DFT-LDA run on rhombohedral GeSc2TiO6 [R3, no. 146], (0001) plane strained biaxially by -1% finished: lattice constant a = 5.184 Å, lattice constant c = 14.53 Å, density = 4.513 g/cm³, mean distance to the nearest neighbour = 1.972 Å, shortest distance from O to its first shell of neighbours = 1.865 Å, longest distance from O to its first shell of neighbours = 2.180 Å
r²SCAN run on monoclinic CSi2O6 [C2, no. 5] finished: lowest optical phonon at the zone centre (negative if imaginary) = 135.7 cm⁻¹
GGA-PBE run on orthorhombic PbCdSeTe [Amm2, no. 38], at p = 8 GPa finished: density of states within about 0.2 eV of the Fermi level = 0.133 states/eV per atom
r²SCAN run on hexagonal LaAgO2 [P-6m2, no. 187], (0001) plane strained biaxially by -3% (remark: doubtful: it includes the strain energy of another functional's geometry) finished: energy relative to the unstrained cell = 10.14 meV/atom
PET-OMAD-S (machine-learned potential) run on tetragonal CsLiPb2Br6 [P4/mmm, no. 123] finished: energy of formation = -1.17 eV/atom
GGA-PBE run on monoclinic ordered Sn0.25Si0.75O2 [C2/m, no. 12] finished: mean electron mass = 0.38 m_e
DFT-LDA run on rhombohedral PtNiTe2 [R3m, no. 160], (0001) plane strained biaxially by +0.75% finished: density of states within about 0.2 eV of the Fermi level = 0.546 states/eV per atom, mean Fermi velocity = 6.492 10⁵ m/s, energy relative to the unstrained cell = 1.151 meV/atom, mean in-plane stress, positive in tension = 1.188 GPa
DFT-LDA run on V4CrN5 [I4/m] finished: net moment = 0.24 μB/atom